Simulation summary

Compound; Space group; Theory; Result
In6AlAs6P; R3m; SevenNet-l3i5 (machine-learned potential); "elastic constant C44 20.40 GPa; Hill-averaged Poisson ratio 0.304; empirically predicted hardness HV 3.528 GPa; aggregate compressional wave velocity VP 4.071 km/s; transverse wave speed cT in a polycrystalline solid 2.159 km/s; Debye characteristic temperature from elastic data 235.7 K"
Fe2Au6Cu; C2/m; MACE-MPA-0 (machine-learned potential); enthalpy of formation 0.11 eV per atom